[r2SCAN meta-GGA] Fe5Pt3 (space group P4/mmm): net magnetization = 2.02 μ_B/atom
[PET-OMat-S (machine-learned potential)] LaBiS (space group P4/nmm), -1.6% biaxial strain parallel to (001): strain energy = 8.283 meV atom⁻¹, ⟨σ∥⟩ (tension positive) = -3.021 GPa
[WC] Pb4Hg3S6Se (space group R3m) (remark: doubtful: it includes the strain energy of another functional's geometry): E_form = -0.31 eV/atom
[DFT (PBEsol)] Co6PtPd (space group P4/mmm), +2.4% [110] uniaxial strain: V/N = 11.8 Å³ per atom
[DFT (PBEsol)] WMo3O8 (space group Immm): density of states within about 0.4 eV of the Fermi energy = 0.302 states/eV per atom
[r2SCAN meta-GGA] ZrCoPtAl (space group F-43m): E_form = -0.87 eV/atom
[GFN1-xTB (tight binding)] ZrIr7 (space group Fm-3m), -2% uniaxial strain along [110]: strain energy = 5.665 meV atom⁻¹, uniaxial stress (tension positive) = -5.853 GPa
[OFR2] TaFeN4 (space group P21212) (remark: doubtful: it includes the strain energy of another functional's geometry): E_form = -0.25 eV/atom
[r2SCAN meta-GGA] CuMg2GaTe4 (space group I-42m): V/N = 30.5 Å³ per atom
[r²SCAN+SOC] Zr2Ag2Mg3Sn (space group Fmmm), in the Zr2Ag2In3Sn lattice: density of states within about 0.2 eV of the Fermi energy = 0.610 states/eV per atom
[BLYP] CdHg3S4 (space group P-43m): V/N = 28.6 Å³ per atom
[DFT (PBEsol)] SrCaO2 (space group P-3m1), P-3m1 order with 12% unlike pairs: V/N = 15.0 Å³ per atom
[r2SCAN meta-GGA] TiFePd2 (space group I4/mmm) (remark: doubtful): cell parameter a = 3.867 Å, c-axis lattice parameter = 7.675 Å, calculated density = 9.160 g/cc, avg. NN distance rNN = 2.724 Å
[r2SCAN meta-GGA] BeCd6Te7 (space group R3): C13 = 27.66 GPa, C33 = 73.74 GPa, C44 = 14.38 GPa, Poisson's ratio (Hill) = 0.328, polycrystalline longitudinal elastic wave velocity vl = 3.383 km s⁻¹, transverse sound velocity vt of the polycrystalline aggregate = 1.710 km s⁻¹
[DFT (PBEsol)] TiWCo5IrAl4 (space group Pmmm): E_form = -0.44 eV/atom
[DFT-LDA] SrCrS2 (space group P4/nmm): E_form = -1.28 eV/atom
[EV93] VMoF6 (space group R-3): net magnetization = 0.62 μ_B/atom
[DFT-LDA] Ag2HgSnSe2Te2 (space group C2) (remark: doubtful: the gap is so narrow that the bands may be crossed or inverted): computed band-gap energy = 0.02 eV
[HSE06+D3] Sn2PtS6 (space group C2/m), -0.5% biaxial strain parallel to (001): longest Sn bond length in the first coordination shell = 2.560 Å, strain perpendicular to the (001) plane = 0.377 %
[DFT (PBEsol)] Pd6Ni (space group C2/m): density of states within about 0.2 eV of the Fermi energy = 1.750 states/eV per atom, spin polarization near EF = -45.39 %, largest atomic spin magnetic moment = 0.957 μB
[DFT (PBEsol)] SnPb2Si13 (space group P-42m) (remark: without LO-TO splitting): highest optical phonon frequency at Γ = 467 cm^-1
[WC] Mg2PbSnSe4 (space group Pmm2): orientationally averaged effective hole mass (harmonic average) = 0.302 m0
[PET-OMAD-S (machine-learned potential)] CdSnSTe (space group I-4m2): V/N = 25.3 Å³ per atom
[LDA (VWN)] Li2TeI6 (space group R-3): orientationally averaged effective hole mass (harmonic average) = 1.681 m0